Computed values

| Crystal | Case | Theory | Remark | Hf 4f7/2 binding energy (referenced to the vacuum level of the adsorbate-free surface, calibrated to one measured line) [eV] |
|---|---|---|---|---|
| a-HfO2 (6.7 OH/nm²) | surface Hf atom (bonded to 6 O, and to O of the adsorbate; 3.2 Å below the adsorbate-free surface's top heavy atom) beside reacted MeSO3H (split into CH3O3S (on Hf) and H (on O)), coverage 0.84 × 10¹⁴ cm⁻² | HSE06 ΔSCF on r2SCAN+rVV10 geometries | its lab check passed, but had no case like this; one small patch, and a learned potential made the glass; its calibration, in a metal, may not carry over; other products may be lower; less sure for a transition metal in a compound | 20.86 |